Simulation summary

Task: estimate the optB88-vdW result for a neutral missing selenium atom (site 3 of 4) in TiPt3Se8 (#164) (pure-element reservoirs, 36-atom supercell) (remark: doubtful: it includes the strain energy of another functional's geometry).
Answer: defect formation energy 2.5 eV

Q: What does r²SCAN+D3(BJ) give for a sheet of HfZr2NbS8 (#12) (1L nanosheet)?
A: The energy of formation is -1.6 eV/atom.